First-principles data

- bare TiN(100), reaction MoCl5 → MoCl4* + Cl* at a full inhibitor layer of butylphosphonic acid (bound by BuPO3H2 → PC4H10O3* + ½ H2; 5.6 per nm²), less one molecule per cell,, 1.78 nm² cell: r²SCAN+rVV10 (remark: an unconfirmed saddle) d(Mo–Cl) of the reacting pair at the TS 3.62 Å, d(Cl–Ti) of the reacting pair at the TS 4.55 Å